Computed values

bare Cu(111), surface Cu atom (bonded to 9 Cu, and to Si of the adsorbate; level with the adsorbate-free surface's top heavy atom; Cu-Cu 2.49 to 2.58 Å, Cu-adsorbate Si 2.31 Å; one of 2 alike) beside the adsorbed product of the step SiMe3* → SiMe2* + Me* (earlier: SiMe3(NMe2) dissociates at its bond to NMe2), coverage 1.14 per nm²
functional: PBEsol ΔSCF on r2SCAN+rVV10 geometries
remark: its lab check passed, but had no case like this; the product may have lower forms
core-level Cu 2p3/2 binding energy (from the Fermi level, calibrated to one measured line): 933.06 eV
core-level Cu 2p3/2 binding-energy shift (relative to the substrate's own line): 0.25 eV